Computed values

[DFT-r2SCAN] In₂O₃ with an amorphous structure, O atom (bonded to 3 In; 2.64 Å from the defect) at interstitial H (charge -1; as a hydroxyl; nearest metals In at 2.6 Å, In at 2.7 Å, In at 2.8 Å, In at 3.5 Å and In at 3.6 Å) (remark: not checked against measurements; a learned potential made the glass; the structure isn't a minimum in HSE06; it may ionize in a larger cell; metals trap two of the electrons, and in HSE06 such forms are almost never as stable as charge +1; includes a lasting rearrangement of the glass; without the cell's charged background, about 0.2 eV higher per unit of positive charge; with the core hole its sign may differ): initial-state chemical shift of the O 1s binding energy from its mean in the defect-free film = -0.27 eV, change in the atom's initial-state O 1s binding energy on introducing the defect = -0.43 eV
[DFT-r2SCAN] indium gallium oxide (amorphous, 1 In per 1 Ga), O atom (bonded to 3 In and 1 Ga; 2.85 Å from the defect) at an O vacancy holding two H (charge 0; as two H on metals; the missing O was bonded to 3 Ga; nearest metals Ga at 1.6 Å, Ga at 2.1 Å, Ga at 2.4 Å, In at 3.3 Å and Ga at 3.4 Å) (remark: such values missed their lab check; a learned potential made the glass; includes a lasting rearrangement of the glass): ¹⁷O C_Q = 2.83 MHz, asymmetry η_Q of the quadrupole coupling tensor = 0.72
[r²SCAN+rVV10] Al,H-codoped polar orthorhombic Hf₀.₅Zr₀.₅O₂ (Pca2₁) with Al on 6.25% of cation sites and H on 3.12% of anion sites, at zero stress, one Hf₁₅Zr₁₅Al₂O₆₂H₂ SQS realization, spatially uniform switching, roles of polar and spacer layers exchanged: average anion displacement relative to the cations = 0.486 Å, average dynamical charge per anion along the switching path = -1.92 e
[DFT-r2SCAN] HfSiO4 (I41/amd), P on Si's site next to Si on Hf's site, charge -1, C1 symmetry, atom: the defect's P, with 4 O as neighbours: Einstein frequency along the stiffest axis (all other atoms fixed) = 832 cm⁻¹, Einstein wavenumber along the intermediate principal axis (all other atoms fixed) = 726 cm⁻¹, lowest vibrational wavenumber from the single-atom partial Hessian (all other atoms frozen) = 673 cm⁻¹
[HSE06 on r²SCAN geometries] hexagonal SiC (P6₃mc, No. 186), substitutional Mo on the Si site at a pure-edge threading dislocation (b = a), 4H stacking, [0001] line with b = 1/3⟨11-20⟩, glide on (1-100), lowest-energy reconstruction found for the core, single defect per 10.1 Å length of dislocation (remark: not checked against measurements): equilibrium charge state q at the dislocation core for E_F = E_VBM + E_g/2 = 0.00 e, stable q (bulk site, E_F − E_V = E_g/2) = 0.00 e, 0/-1 charge-state transition energy at the dislocation core, referenced to the bulk valence band edge = 1.59 eV, (+2/+1) transition level above the bulk valence band maximum for the defect in bulk material = 0.53 eV, (+1/0) transition level above the bulk valence band maximum for the defect in bulk material = 1.18 eV, (0/-1) transition level above the bulk valence band maximum for the defect in bulk material = 3.06 eV
[LAK with a full core hole on r²SCAN geometries] amorphous In-Ga-Zn oxide (In:Ga:Zn = 1:4:1), O atom (of those within 4 Å) whose 1s level changes most at an O vacancy (charge 0) (remark: such values missed their lab check; a learned potential made the glass; some sites may ionize in a larger cell; some sites include a lasting rearrangement of the glass): mean O K-edge absorption onset over the 3 sites bonded to 1 In, 1 Ga and 1 Zn (cross-section threshold 0.25 Mb, 1 eV broadening, calibrated to the measured ZnO peak) = 531.76 eV, O K-edge XAS centroid (528–548 eV, 1 eV broadening, calibrated to the measured ZnO peak, averaged over 32 sites) = 538.68 eV, min E_centroid across 32 sites for O K-edge XAS (528–548 eV, 1 eV broadening, calibrated on the measured ZnO peak) = 538.32 eV, centroid energy E_c of the O K-edge X-ray absorption spectrum (integration window 528–548 eV, 1 eV broadening, measured ZnO peak as energy calibrant, largest value for 32 sites) = 539.66 eV, O K-edge centroid scatter (1σ, 32 sites) = 0.29 eV, E_centroid (O K-edge XAS, 528–548 eV, 1 eV broadening, calibrated to expt. ZnO peak, avg. of the 8 sites bonded to 3 Ga) = 538.79 eV
[DD-PBE0 on HSE06 geometries] hexagonal GaN, Li substituting for Ga paired with Al substituting for Ga, charge -1, spin 1/2, about C1 symmetry, nucleus: Al with 4 N at 1.83 to 1.92 Å, part of the defect, 3.87 Å from the atom with the most spin: ²⁷Al C_Q = -6.25 MHz, local spin population from Voronoi analysis = -0.001 electrons
[LC-ωPBE-D3(BJ)/SMD//B3LYP-D4] aqueous cleavage of the Si-O bond of SiF-O at a corner of the cube Si8O12, whose other corners bear H (a cluster model of SiO2) by water (helped by H3PO4), associative attack at 1 molar etchant, with 3 more water molecules included explicitly (remark: this method missed its lab check): Gibbs free energy of activation ΔG‡ at 25 °C for the greatest climb from the reactants or any previously reached minimum = 67.9 kJ mol⁻¹, log10 of the reaction rate per bond in 1/s from the Eyring equation at 25 °C with 1 M etchant = 0.9
[DFT-r2SCAN] indium zinc oxide (amorphous, 1 In per 5 Zn), In atom (bonded to 5 O; to 6 O without the defect; 2.26 Å from the defect) at an O vacancy (charge +2; the missing O was bonded to 1 In and 3 Zn; nearest metals Zn at 2.2 Å, In at 2.3 Å, Zn at 2.3 Å, Zn at 2.5 Å and Zn at 3.3 Å) (remark: not checked against measurements; a learned potential made the glass; without the cell's charged background, about 0.2 eV higher per unit of positive charge; with the core hole its sign may differ): initial-state chemical shift of the In 1s binding energy from its mean in the defect-free film = 0.40 eV, change in the atom's initial-state In 1s binding energy on introducing the defect = 0.64 eV
[DFT-r2SCAN] Ta at the Σ3 (112)[1-10] symmetric tilt grain boundary in fcc Ir, substituting for Ir 0.5 Å from the boundary plane, one solute atom per 0.72 nm² (remark: this method missed its lab check): impurity segregation energy with respect to the substitutional position in bulk Ir (negative = attractive) = 0.30 eV
[r²SCAN ΔSCF on r²SCAN+rVV10 geometries] clean (111)-oriented Cu₂O surface, surface Cu atom (bonded to O, and to N of the adsorbate; 0.3 Å below the adsorbate-free surface's top heavy atom) beside reacted SiH2(NHtBu)2 (split into C8H21N2Si (on Cu and O) and OH (with O from the slab, with no bond to the surface)), 0.81 nm⁻² coverage (remark: its lab check passed, but had no case like this; another termination may be more stable; the surface is metastable, as it has a lower form; includes a rearrangement of the slab; other products may be lower; less sure for a transition metal in a compound): Cu 2p3/2 binding energy shift relative to the substrate peak = 0.27 eV, initial-state component of the Cu 2p3/2 binding energy shift with respect to the substrate line = 0.01 eV, Cu 2p3/2 core-level shift from the substrate line (final-state part only) = 0.26 eV
[PBEsol ΔSCF on r²SCAN+rVV10 geometries] dried non-crystalline SiO₂ with strained, surface-exposed Si and free OH at an areal density of 1.4 nm⁻², C atom (bonded to H and 2 C, and to Si of the surface) of intact adsorbed MgCp2, 0.69 nm⁻² coverage (remark: its lab check passed, but had no case like this; one small patch, and a learned potential made the glass; the surface is metastable, as it has a lower form; partly dissociated, with a bond stretched by over 18%; at best metastable, as a reacted form is lower): C 1s BE (vs. E_vac of the adsorbate-free surface, one-point calibration to experiment) = 290.79 eV